Computed values

harmonic transition-state theory on RPBE//rev-vdW-DF2 gives *AlClF₂ → *AlClF + *F on RuAl(100) (Al-terminated) a log10 of the forward rate constant in s⁻¹ at 200 °C of 2.3, a log10 of the forward rate constant in s⁻¹ at 300 °C of 4.2, a log10 of the forward rate constant in s⁻¹ at 400 °C of 5.5, a log10(k_rev/s⁻¹) at 300 °C, per site at unit coverages of 9.1 and a log10 of the reactive uptake coefficient per gas-surface collision at T = 300 °C of 0.0.
r2SCAN+rVV10 predicts that a freestanding (010)-oriented Hf₀.₅Zr₀.₅O₂ thin film 6 cation layers thick, cut from the ferroelectric orthorhombic Pca2_1 phase (P ∥ c, alternating Hf/Zr planes, 4 H₂O(ads)/27 Å² on each face) (remark: not checked against measurements) has a ratio of mid-film to bulk polar displacement along the bulk polar direction of 103 %, a magnitude of the in-plane relative cation–anion displacement in the middle of the slab of 0.297 angstrom and an unsigned cation–anion polar displacement along the film normal at mid-thickness of 0.000 angstrom.
ωB97M-V//ωB97X-D3(BJ) gives a gas-phase AlH(CH₃)₂ + SiCl₂ → Al(SiHCl₂)(CH₃)₂ insertion intermediate (on the singlet surface but off the reaction path, with the old bonds as well as the new) (remark: not checked against measurements) a relative enthalpy at 298 K (vs. separated reactants) of -123.1 kJ mol⁻¹.
HSE06 on r2SCAN geometries gives an O atom (bonded to 1 In, 1 Ga and 1 Zn; 3.53 Å from the defect) at interstitial H (charge -1; as H on metal; nearest metals Ga at 1.5 Å, Ga at 2.8 Å, Zn at 3.0 Å, Ga at 3.1 Å and Zn at 3.7 Å) in InGaZnO₄ in a low-density amorphous state at 5.24 g/cm³ (remark: such values missed their lab check; a learned potential made the glass; usually not the lowest form at this charge) a ¹⁷O quadrupolar coupling constant C_Q of 5.55 MHz.
ωB97M-V//ωB97X-D3(BJ) gives gaseous ZrCl4 (name: zirconium tetrachloride) a contribution of chlorine 3p atomic orbitals to the molecular orbital that loses an electron on vertical ionization of 100 % and a √⟨r²⟩ of the orbital emptied upon vertical ionization of 2.4 angstrom.
scalar-relativistic r2SCAN gives an isolated Br⁰–Os⁰ atom pair (most stable electronic state found, E = 0 for the dissociated atoms) (remark: not checked against measurements; lacks spin-orbit coupling, which matters here) an energy relative to the separated atoms at R = 1.1 Å of 133.4 eV, an energy relative to the separated atoms at R = 1.2 Å of 83.35 eV, an energy relative to the separated atoms at R = 1.3 Å of 51.95 eV, an energy relative to the separated atoms at R = 1.4 Å of 31.97 eV, an energy relative to the separated atoms at R = 1.5 Å of 19.12 eV and an energy relative to the separated atoms at R = 1.6 Å of 10.44 eV.
ωB97X-D3(BJ) predicts that gaseous Cl2O⁻ (doublet, much stretched, anion of: dichlorine monoxide) has a closest O-Cl distance of 1.636 angstrom and a Cl-O-Cl bond angle of 109 deg.
scalar-relativistic r2SCAN predicts that an isolated pair of neutral K and W atoms (lowest electronic state found) has an excitation energy from the lowest to the next electron configuration found at 2 Å of 0.74 eV and an excitation energy from the lowest to the next electron configuration found at 2.8 Å of 0.96 eV.
PBE0-D3(BJ)//ωB97X-D3(BJ) predicts that dissociative electron attachment to gas-phase CFBrI yielding CBrI⁻ + F (remark: not checked against measurements) has a thermochemical threshold E_th(0 K) of 2.23 eV.
rev-vdW-DF2 gives an ordered monolayer of the carboxylic acid C11H5F17O2 (R-COOH → RCOO* + ½ H2, R = 1H,1H,2H,2H-perfluorodecyl) on unmodified ruthenium (0001) (Γ = 3.17 molecules nm⁻², 2/cell) (remark: this kind of calculation missed its lab check; such tilts were far too large) an average angle between the molecular tails and the surface normal of 40 deg.
r2SCAN+rVV10 gives one Ir atom on free-standing nanoporous graphene with a pore made by removing one carbon hexagon, its 6 rim atoms replaced by N (remark: not checked against measurements; the atom falls into the opening, which then holds it; leaving the opening costs more) a ΔE‡ for passage through the sheet, relative to the landing site of 0.00 eV.
RPBE//rev-vdW-DF2 predicts that CCHCHCHC* → CHCHCHC* + C* on Al/Sc-terminated Al₃Sc(111) has an E_a from the adsorbed reactant of 1.53 eV.
r2SCAN + SOC + a Boltzmann size-effect model gives D019 YAl₃ (P6₃/mmc) (monocrystalline, zero surface specularity, mean over crystallographic orientations) (remark: not checked against measurements; its bulk resistivity comes from a calculation that missed its lab check) a square-wire resistivity at 295 K and 5 nm linewidth of 62.2 μΩ·cm, a square-wire resistivity at 295 K and 10 nm linewidth of 40.1 μΩ·cm, a square-wire resistivity at 295 K and 20 nm linewidth of 28.8 μΩ·cm and a square-wire resistivity at 295 K and 50 nm linewidth of 22.2 μΩ·cm.
harmonic transition-state theory on RPBE//rev-vdW-DF2 gives AlHF* → AlH* + F* on Al/Ir-terminated IrAl(110) a log10(k_rev/s⁻¹) at 300 °C, per site at unit coverages of 11.4.
ωB97M-V//ωB97X-D3(BJ) predicts that gaseous SnCl2(NCMe) (name: (acetonitrile)dichlorotin) has a change in cation energy upon geometry optimization from the neutral structure of -1.05 eV and an E⁻(R_anion) − E⁻(R_neutral) for an anion made of weakly interacting fragments of -1.10 eV.
PBEsol ΔSCF on r2SCAN+rVV10 geometries predicts that a C atom (bonded to 3 H and Al; one of 2 alike) of intact adsorbed AlHMe2 on clean NiAl(110) surface (surface coverage 1.08 nm⁻²) (remark: not checked against measurements; partly dissociated, with a bond stretched by over 18%) has a core-level C 1s binding-energy shift (relative to C bonded to 3 H and Al in gaseous AlHMe2, after adding the adsorbate-free surface's work function) of -1.88 eV.
HISS + one-dimensional multiphonon theory with HSE06 coupling gives Ag_Hf in m-hafnium(IV) oxide (total magnetic moment 1 μB for q = 0 and 0 μB for q = -1) (remark: one charge is never the lowest (negative U); the host also self-traps holes; from an extrapolated curve; other routes probably dominate; such values missed their lab check badly, and real capture can be far faster) a hole capture cross-section σ_p at room temperature via direct multiphonon emission, defect charge q = -1 before capture of 9.5e-15 cm².
r2SCAN ΔSCF on r2SCAN+rVV10 geometries gives a surface Cu atom (bonded to 9 Cu, and to Cl of the adsorbate; level with the adsorbate-free surface's top heavy atom; one of 4 alike) beside reacted POCl3 (split into Cl2OP (on Cu) and Cl (on Cu)) on Cu(111) (clean surface) (surface coverage 1.14 nm⁻²) (remark: its lab check passed, but had no case like this; other products may be lower) a Cu 2p3/2 core-level binding energy relative to E_F (calibrated against one experimental peak) of 932.60 eV, a XPS chemical shift of Cu 2p3/2 from the substrate component of -0.21 eV, a Cu 2p3/2 CLS in the initial-state approximation, relative to the substrate peak of -0.35 eV and a final-state relaxation term in BE(Cu 2p3/2) − BE(substrate Cu 2p3/2) of 0.14 eV.
r2SCAN+rVV10 predicts that tetraisopropoxohafnium adsorbed on a full inhibitor layer of aniline (bound by aniline → C6H6N* + ½ H2; 2.0 per nm²) on bare W(110) (1.48 nm² cell) (remark: not checked against measurements) has a molecular adsorption energy, E(surface + molecule) − E(surface) − E(molecule) of -2.08 eV.
RPBE gives F at the coincidence interface of Cu(111) with β-Si3N4(0001) (one solute atom per 0.50 nm², matched at 9:1 surface cells, rotated by 0°, Si3N4 strained by -0.3% and -0.3%) (remark: the same calculation in r2SCAN missed its lab check; an idealized interface, with no sites tried inside the Si3N4; the conductor would break within itself first; the fracture surfaces are metastable; includes a transfer of charge that parted faces wouldn't have) a Rice-Wang change in work of separation per solute atom, solute on the Si₃N₄ fracture surface (negative if embrittling) of -0.88 eV.
r2SCAN gives a Ga atom (bonded to 6 O at 1.99 to 2.20 Å) in amorphous In-Ga-Zn oxide (In:Ga:Zn = 1:3:2) (defect-free, quenched sample 5) (remark: such values missed their lab check; a learned potential made the glass) a ⁷¹Ga QCC (C_Q) of 9.4 MHz and an electric-field-gradient (EFG) asymmetry η of 0.51.
r2SCAN predicts that H at a vacancy trap on the N sublattice of molybdenum mononitride (Pnma) (hydrogen with 6 Mo in its first coordination shell) (remark: not checked against measurements) has a ZPE-uncorrected E_bind(H_i–vacancy) with attraction taken as positive of 2.16 eV and an interstitial H–vacancy binding energy including zero-point energy (positive = attractive) of 2.29 eV.
r2SCAN+rVV10 predicts that Cu impurity at the coincidence-matched Ru(0001)/bilayer-graphene heterointerface (substituting on the most open Ru site, one solute atom per 0.82 nm², matched at 13:16 surface cells, rotated by 13.9°, graphene strained by -1% and -1%) (remark: not checked against measurements; an idealized interface, with no sites tried inside the graphene) has an E_seg relative to a substitutional site in bulk Ru (negative if bound) of -1.01 eV.
RPBE gives the Al adatom on Al/Ta-terminated D022 Al3Ta(112) (without surface reconstruction) (remark: not checked against measurements; uses lower magnetic states in which it wasn't relaxed) an effective formation energy for the stoichiometric composition of the bulk at 300 °C, relative to that bulk of 0.61 eV.